Computed values

compound	space group	system	theory	mean atomic volume [Å³/atom]
HfW3C2N2	Pmm2, orthorhombic	-	PET-OMat-S (machine-learned potential)	11.0
Pb2SnNb3O9	P-3m1, trigonal	-1.6% biaxial strain in the (0001) plane	PBEsol	13.1